Computed values

Compound, Space group, Case, Theory, Remark, Result
ordered In₀.₈₇₅Al₀.₁₂₅P, No. 42, "tellurium-on-phosphorus substitution (site 4 of 4), 12.5% Te", r2SCAN meta-GGA, -, calculated widest gap near the Fermi level 0.974 eV; calculated gap between filled and empty levels 0.000 eV
MnPdO₄, No. 12, "two-dimensional crystal, 2 layers", mTASK, not the ground state, largest spin moment on one atom 3.288 μB
TiV₅(110) slab, No. 12, 14.5 Å film, r2SCAN meta-GGA, -, work function 3.85 eV
Nb₃Al₈(100) slab, No. 12, 9.2 Å film, vdW-DF2, -, density of states within about 0.2 eV of the Fermi level 0.457 states/eV per atom
PdFeOTe(101) slab, No. 129, 7.0 Å film, HISS, -, magnetic moment 1.08 μB per atom
Hf₂TiSi₂, No. 127, "neutral vacancy on the silicon sublattice, 30-atom cell", DFT (PBEsol), -, density of states within about 0.4 eV of the Fermi level 0.882 states/eV per atom
Ti₆CoCu₅(001) slab, No. 12, 18.9 Å film, DFT (PBEsol), -, density of states within about 0.2 eV of the Fermi level 1.226 states/eV per atom; spin polarisation near the Fermi level 4.11 %; largest spin moment on one atom 0.473 μB
MgCN₂, No. 166, "germanium-on-nitrogen substitution, 1 in 32", vdW-DF2, -, calculated widest gap near the Fermi level 2.016 eV; calculated gap between filled and empty levels 0.000 eV
NbMo₂(10-10) slab, No. 164, 15.5 Å film, r2SCAN meta-GGA, -, surface energy 2.99 J/m²
Hg2Zn5S6Te, R3m, "neutral S vacancy (site 5 of 6), 42-atom cell, from the pure elements", DFT (PBEsol), -, formation energy 3.80 eV
Ta2Ir2AlSb, I-42d, "(110) surface, 4.3 Å film", r2SCAN+D3(BJ)-ATM, -, work function 4.39 eV
Sc₂AsPO₈, No. 38, -, revTPSS, -, electron effective mass 1.02 electron masses